When an arsenic dopant on a zinc site (site 2 of 3) in modified spinel Zn2SiO4 (site fraction 1/8) is calculated with DFT-PBEsol, the substitution energy is 3.63 eV. When the (100) surface of ZrCd (P4/nmm) (9.2 Å film) is calculated with DFT-PBEsol, the calculated band gap is 0.00 eV. We ran DFT-HSE06 on the (110) facet of Pb7S3Se4 (#12) (slab thickness = 8.3 Å) and found that its ionization potential is 5.11 eV. We ran DFT-PBEsol on As substituting for S (site 2 of 6) in AgP2BiS6 (P-1) (1 in 24) and found that its net spin moment of the cell is 1 μB and its largest spin moment on one atom is 0.248 μB. We ran DFT-r2SCAN on the Nb-Ru-Co compound Nb4Ru5Co (#12) and found that its formation energy is -0.23 eV per atom. When a neutral missing zirconium atom (site 3 of 4) in calcium lead zirconium oxide CaPb3Zr4O12 (#1) (40-atom simulation cell) is calculated with PBE0-1/3, the calculated widest gap near the Fermi level is 3.917 eV and the calculated gap between filled and empty levels is 3.917 eV. When the calcium scandium selenide CaScSe2 (#129) is calculated with PET-MAD-S 1.6 (machine-learned potential), the formation energy is -2.01 eV per atom. We ran DFT (LDA) on the (11-20) facet of Al4PAs3 (#156) (slab thickness = 7.9 Å) (remark: doubtful: it includes the strain energy of another functional's geometry) and found that its surface energy is 0.88 J/m². We ran DFT-r2SCAN on Br substituting for Te in Mg3HgTe4 (P-43m) (1 in 16) and found that its lattice constant a is 6.506 Å, its mean distance from the doped site to its 4 nearest neighbours is 2.952 Å and its change in volume per atom is 0.711 %. We ran DFT-HSE06 on Cu2NbVO6 (R3) (remark: doubtful: the cell and its end members may not have kept one structure) and found that its energy of mixing from CuVO3 and CuNbO3 in the R-3 structure is 9.734 meV/atom. When the (110) facet of Mg-Y-Ni-Cu compound MgYNiCu (#216) (slab thickness = 11.4 Å) is calculated with DFT-PBEsol, the work function is 3.29 eV. When the (001) surface of Ni5Si (Pmmn) (9.8 Å film) is calculated with MS-PBEl, the net magnetic moment is 0.35 μB per atom.